{"formula": "tetragonal Ru2CoAl2", "sg": "I4/mmm", "xc": "DFT-PBEsol", "orbital moment of the most magnetic element [μB]": 0.093, "Poisson's ratio (Hill average)": 0.279, "longitudinal speed of sound in a polycrystal [km/s]": 6.499, "transverse speed of sound in a polycrystal [km/s]": 3.601, "elastic Debye temperature [K]": 506.9}
{"formula": "tetragonal Co2Cu2Al(001) slab", "sg": "I4/mmm", "case": "film 7.1 angstroms in thickness", "xc": "DFT-r2SCAN", "remark": "doubtful", "orbital moment of the most magnetic element [μB]": 0.060}